single oxygen vacancy near the interface between (100)-oriented orthorhombic HfO2 and the amorphous Al2O3 beneath it, a-Al2O3 side, 1.0 Å from interface 2, local coordination 2 Al + 1 Hf; HSE06 (remark: one site in one model; this method missed its lab check); vertical level above valence band of orthorhombic HfO2 (charge +1 to 0): 5.13 eV; relaxation energy after the vertical transition (charge +1 to 0): 1.33 eV; vertical level above valence band of orthorhombic HfO2 (charge 0 to +1): 2.31 eV; relaxation energy after the vertical transition (charge 0 to +1): 1.49 eV; mass-weighted displacement ΔQ between the charge states (+1/0): 4.8 amu^½ Å